DFT results

Compound, System, Theory, Remark, Result
gas-phase dissociation SiMeCl → SiCl + CH3, -, CCSD(T)//ωB97X-D3(BJ), not checked against measurements, D_0 3.11 eV
the Σ7 (321)[-111] symmetric tilt grain boundary in fcc Au, "pulled along its normal at 0 K with the lateral lattice held, 44-site bicrystal 5.1 Å across at its narrowest with boundaries 12 Å apart, 450 eV cutoff", r²SCAN, -, "mean lateral stress (at the highest normal stress, tension positive) 10.8 GPa; shear stress on the boundary plane (at the highest normal stress) 0.0 GPa"
amorphous SiO2 surface with an OH density of 4.1 nm⁻², "reaction O-H* + HfCl4 → O-HfCl3* + HCl at a full inhibitor layer of 1,2,4-triazole (bound by triazole + OH* → C2H2N3* + H2O; 3.4 per nm²), in-plane cell area 1.45 nm², pressure of the gas 10 Pa", transition-state theory on optB88-vdW//r2SCAN+rVV10, not checked against measurements; one patch of a glass that a learned potential made; the slab has a lower form; with estimated vibrations, "log10(net TOF / s⁻¹) at 150 °C, without competing reactions -15.2; log10(net TOF / s⁻¹) at 250 °C, without competing reactions -9.8; log10(net TOF / s⁻¹) at 350 °C, without competing reactions -7.4"
Si, "interstitial C, charge +1, spin 1/2, about C2v symmetry, nucleus: Si with 4 Si at 2.34 to 2.36 Å, 6.77 Å from the atom with the most spin, mean of 4 alike", DD-PBE0 on HSE06 geometries, -, integrated spin magnetization in the atom's Voronoi volume 0.003 electrons